{"formula": "otherwise H-passivated Si(001)-2×1 surface with rebonded SB steps", "case": "reaction Cl* + H* → HCl(g) (recombinative desorption) at the two atoms of the upper terrace's last dimer (Ge-Cl and Ge-H), surface supercell of 4.73 nm²", "xc": "HSE06-D3(BJ)//r2SCAN+rVV10", "remark": "not checked against measurements", "ΔE_rxn (separated products) [eV]": 2.15}